When an isolated sheet of ordered W$_{0.25}$Mo$_{0.75}$O$_{3}$ (-2% biaxial strain in its plane) is calculated with r²SCAN, the calculated smallest direct gap is 2.490 eV.